DFT results

compound; symmetry; case; theory; remark; result
tetragonal HfZrAu2Ge4; P4mm; neutral Zr vacancy (V_Zr), 32 atoms per supercell, pure elements as reference; vdW-DF2; doubtful: it includes the strain energy of another functional's geometry; formation enthalpy 1.79 eV
tetragonal ZrTiN2; P4mm; S substitutional on N (S_N) (site 3 of 6), 1-in-24 replacement; PET-OMat-S (machine-learned potential); -; substitution energy E_sub 3.11 eV
monoclinic Cs2NaLiGe2F12; C2; -; PET-MAD-S 1.6+D3(BJ) (machine-learned potential); -; V/N 17.4 Å³ per atom
monoclinic Sr6Se2Te3S; Cm; -; GGA-PBEsol; doubtful: it relaxed to a cell whose proportions differ from the given one's by over 8%; E_f -1.90 eV atom⁻¹
Ba3SbO6; R-3; neutral O vacancy, 30-atom cell; r²SCAN; -; average DOS within approximately ±0.4 eV of the Fermi level 0.578 states/eV per atom
RuIr; P-6m2; (11-20) surface, 5.4 Å film; r2SCAN+SOC; doubtful: it includes the strain energy of another functional's geometry; specific surface energy 3.41 J/m^2
AlBiSe; -; Pb substituting for Bi in a sheet, 1 in 12; r²SCAN; -; "lattice parameter along the a axis 3.891 angstrom; lattice parameter b 7.684 angstrom; thickness excluding van der Waals radii 3.229 angstrom; average bond length at the dopant site (3 nearest neighbors) 3.021 angstrom; ΔA_atom/A_atom -1.340 %"
orthorhombic Rh2CoCu2Al5; Amm2; -; MACE-MPA-0 (machine-learned potential); without LO-TO splitting; ω_max(Γ) 337 1/cm
Zn2Mo3O8; P63mc; V substituting for Zn (4-fold site), 1 in 4; GGA-PBEsol; doubtful: a label or description may not fit the structure that was computed; substitution energy E_sub -0.73 eV
monoclinic RbBS3; P2_1/c; (001) face, 5.6 Å thin film; WC; -; computed band gap E_g 2.11 eV
cubic UNi4In; F-43m; Ge substitutional on In (Ge_In), 1-in-4 replacement; LDA+SOC; doubtful; M_tot per cell 0.644 μ_B
rhombohedral Sn3TiTe8; R-3m; -; r2SCAN+D3(BJ); -; average DOS within approximately ±0.4 eV of the Fermi level 0.562 states/eV per atom
orthorhombic CaMg2S3; Immm; (010) face, 10.8 Å thin film; r²SCAN; -; CBM depth below vacuum 1.70 eV
tetragonal Al5P4Sb; I-4; (100) face, 17.7 Å thin film; BLYP+D3; -; ionization energy 4.53 eV
orthorhombic Fe3Ni4; Immm; (010) face, 8.8 Å thin film; DFT-LDA; doubtful: it includes the strain energy of another functional's geometry; specific surface energy 3.36 J/m^2
monoclinic TaNb5B8; C2; -; PET-MAD-S 1.6 (machine-learned potential); -; E_f -0.86 eV atom⁻¹
cubic Pt3In8Ga; Pm-3m; (111) face, 3.7 Å thin film; r²SCAN; -; "average nearest-neighbor distance 2.737 angstrom; geometric slab thickness excluding atomic radii 1.782 angstrom; shortest interatomic distance 2.717 angstrom"
orthorhombic Cd2Hg3S3Se2; Imm2; neutral interstitial Li (Li_i), 30 atoms per supercell, pure elements as reference; GGA-PBEsol; -; formation enthalpy -0.80 eV
orthorhombic YGeBi; Cmcm; (001) face, 10.4 Å thin film; HISS; -; electron work function 4.24 eV
monoclinic La6As3BiSb2; C2/m; -; HSE; -; computed band gap E_g 0.00 eV
cubic LaAgZn2; Fm-3m; -; r2SCAN+SOC; -; average DOS within approximately ±0.4 eV of the Fermi level 0.437 states/eV per atom
ZnInPS; R3m; (11-20) surface, 12.0 Å film; GGA-PBEsol; -; CBM depth below vacuum 4.02 eV
tetragonal In4GaAs5; I-4; (100) face, 4.7 Å thin film; PBEsol+D3; -; electron work function 4.34 eV
cubic PdAuIn2; Fm-3m; -; WC; -; computed band gap E_g 0.00 eV
orthorhombic MgZnO2; Pmc2_1; (010) face, 16.8 Å thin film; GGA-PBEsol; -; ionization energy 5.19 eV
tetragonal MgAgCu; P4/nmm; (100) face, 7.6 Å thin film; r2SCAN+SOC; -; electron work function 3.88 eV
Pt5Al; P-62m; (10-10) surface, 8.3 Å film; HSE; -; electron work function 5.38 eV
monoclinic Zn4Hg4SeSTe6; Cm; -; DFT-LDA; doubtful: it includes the strain energy of another functional's geometry; Zn2Hg2STe3–Zn2Hg2SeTe3 mixing energy (R3m endmembers as reference) -0.568 meV atom⁻¹
orthorhombic Ta2NbW5; Pmm2; neutral W on the Ta site (W_Ta) (12-fold site), calculated in a cell of 32 atoms; r2SCAN+SOC; -; average DOS within approximately ±0.4 eV of the Fermi level 0.717 states/eV per atom
Mg3Zn9Al2; Immm; -; GGA-PBEsol; -; average DOS within approximately ±0.4 eV of the Fermi level 0.300 states/eV per atom
cubic TiMnRhCo; F-43m; (110) face, 4.2 Å thin film; AM05; -; electron work function 4.08 eV
triclinic MnTa2F12; P-1; 2D sheet, number of layers: 1; rVV10; -; cleavage energy E_cl 0.26 J/m^2